DFT results

We ran r2SCAN0 on InGaV2O8 (indium gallium vanadium oxide) (P-1) (superlattice with a 2 + 2 repeat) and found that its calculated E_gap is 4.33 eV.
When CuHg2BS4 (I-4) is calculated with HSE06 hybrid DFT, the calculated E_gap is 1.26 eV.
We ran HSE06 hybrid DFT on Sr2LiCuP2 (strontium lithium copper phosphide) (Pmm2) (superlattice with a 1 + 1 repeat) and found that its hole effective mass (harmonic mean over directions) is 0.365 m_e, its GH is 38.86 GPa, its modulus of elasticity (Hill average) is 94.29 GPa, its Poisson's ratio from the Hill-averaged bulk and shear moduli is 0.213, its longitudinal sound speed in the polycrystalline material is 5.204 km/s and its polycrystalline transverse sound velocity is 3.141 km/s.
We ran r2SCAN meta-GGA on TiNbPd4Al2 intermetallic (P-3m1) (superlattice with a 2 + 2 repeat) and found that its cell volume per atom is 16.0 Å3/atom.
We ran SCAN+rVV10 on TaMnO2F4 (P4/mmm) (superlattice with a 2 + 2 repeat) (remark: not the ground state; doubtful: it includes the strain energy of another functional's geometry) and found that its formation energy from the elements is -2.74 eV/atom.
We ran HSE06 hybrid DFT on SrMg2AsP (Cmmm) (superlattice with a 1 + 1 repeat) and found that its average electron effective mass is 0.27 m_e.
When MgZnC (magnesium zinc carbide) (P4/mmm) (superlattice with a 4 + 4 repeat) is calculated with r2SCAN meta-GGA, the formation energy from the elements is 0.37 eV/atom.
When Mo2Fe3Co2Ni3 intermetallic (Pm) (superlattice with a 1 + 1 repeat) is calculated with DFT (PBEsol), the density is 9.526 g cm⁻³, the average nearest-neighbor distance is 2.481 Å, the lattice parameter a is 5.655 Å, the lattice parameter b is 3.559 Å, the c-axis lattice parameter is 5.659 Å and the ∠(a, c) of the conventional cell is 90.05 °.
When Mo4AlRuN2 (molybdenum aluminum ruthenium nitride) (P-6m2) (superlattice with a 2 + 2 repeat) is calculated with r2SCAN meta-GGA, the density is 8.892 g cm⁻³, the average nearest-neighbor distance is 2.310 Å, the lattice parameter a is 2.821 Å, the c-axis lattice parameter is 29.26 Å, the mean nearest-neighbour (NN) distance of ruthenium for a coordination number of 12 is 2.780 Å and the mean nearest-neighbour (NN) distance of aluminum for a coordination number of 12 is 2.801 Å.
We ran TM on TiTaRe2Mo2 intermetallic (Imm2) (superlattice with a 1 + 1 repeat) (remark: doubtful: it includes the strain energy of another functional's geometry) and found that its formation energy from the elements is -0.04 eV/atom.
When PbSe2 (lead selenide) (Pnnm) is calculated with r2SCAN meta-GGA, the calculated E_gap is 0.60 eV.
We ran vdW-DF2 on Fe2InS2 (iron indium sulfide) (I4/mmm) (remark: doubtful: it includes the strain energy of another functional's geometry) and found that its formation energy from the elements is -0.17 eV/atom.